formula & space group & case & functional & remark & result \\
\hline
β-Si$_3$N$_4$ & - & $\mathrm{Fe_{i}}$ defect, μ$_{tot}$(q = +2) = 4 μB, μ$_{tot}$(q = +1) = 3 μB & DD-r2SCAN & - & mass-weighted structural difference ΔQ = (Σ m$_i$ ΔR_i²)^½ between charge states +2 and +1 0.78 amu^½ Å; largest atomic displacement between the +2 and +1 charge states 0.06 Å \\
one Fe atom on free-standing monolayer 1H-MoSe2 with O in place of one Se of the upper face & - & where it lands from above, in a periodic sheet of 81 atoms & r2SCAN+rVV10 & - & highest occupied molecular orbital (HOMO) energy with respect to the vacuum on the atom's side of the sheet -4.42 eV; LUMO energy referenced to vacuum at the atom-bearing face -4.04 eV \\
CH$_3$NH$_2$ on the (0001) surface of cobalt & - & - & r2SCAN+rVV10//rev-vdW-DF2 & the same calculation in rev-vdW-DF2 missed its lab check on binding energies & free energy of adsorption with harmonic vibrational contributions at 200 °C and 10 Pa 0.08 eV; free energy of adsorption with harmonic vibrational contributions at 300 °C and 10 Pa 0.33 eV; free energy of adsorption with harmonic vibrational contributions at 400 °C and 10 Pa 0.57 eV \\
clean Mo(110) & - & C atom (bonded to 3 H and N; one of 8 alike) of intact adsorbed Ti(NMe2)4, adsorption density 0.89 nm⁻² & RPBE ΔSCF on r2SCAN+rVV10 geometries & its lab check passed, but had no case like this; the hole is probably overscreened in this small cell; a charge-transfer final state, so the main line may lie higher & BE(C 1s) relative to the Fermi edge with single-line experimental calibration 286.18 eV \\
low-density a-InGaZnO$_4$ model with ρ = 4.75 g·cm⁻³ & - & O atom (neighbours Ga at 1.88 Å (which has 4 O), Ga at 1.91 Å (4 O), In at 2.29 Å (5 O); 2.28 Å from the defect) at an O vacancy (charge +2; the missing O was bonded to 2 In and 1 Ga; nearest metals In at 1.9 Å, In at 2.5 Å, Ga at 2.7 Å, Ga at 3.4 Å and In at 3.8 Å) & LAK on r2SCAN geometries & such values missed their lab check; a learned potential made the glass & NQCC C_Q for ¹⁷O 6.34 MHz; quadrupolar asymmetry 0.58 \\
Heusler LiPd2Ge & Fm-3m & r2SCAN structure & PBEsol & the lattice has imaginary phonons at 295 K in one or more functionals & ballistic-limit conductance per cross-sectional area, current crossing the (001) plane 0.961 ×10¹⁵ S/m²; ballistic-limit conductance per cross-sectional area, current crossing the (110) plane 0.946 ×10¹⁵ S/m²; ballistic-limit conductance per cross-sectional area, current crossing the (111) plane 0.952 ×10¹⁵ S/m² \\
zircon-type HfSiO$_4$ & - & $\mathrm{H_{i}}$ defect, charge 0, spin 1/2, about C2 symmetry, nucleus: Hf with 8 O at 2.11 to 2.29 Å, 2.87 Å from the atom with the most spin, mean of 2 alike & HSE06 & this charge is never the stable one; the isotropic part lacks core polarization & ¹⁷⁷Hf isotropic hyperfine parameter a$_{iso}$ -3.23 MHz; axial hyperfine constant b of hafnium-177 with A∥ = a + 2b -0.07 MHz \\
Si$_{44}$N$_{62}$H$_{26}$ model of a-SiN:H with 20% hydrogen content & - & reaction Si-N + NH3 → Si-NH2 + H-N of one molecule with one Si-N bond, product structure, from one representative bond of length 1.71 Å between the attacked Si (bound to 4 N) and the departing N (bound to 3 Si, at 111° and 131° to the bond) & r2SCAN+rVV10 & the glass is a bond-switching model; other bonds change too; the attacked bond doesn't fully break & d(Si–N) between the attacked and leaving atoms 1.90 Å; distance between the attacked Si and the N of the molecule 1.91 Å; d(N_molecule–H_transferred) 2.26 Å; leaving N–transferred H separation 1.05 Å \\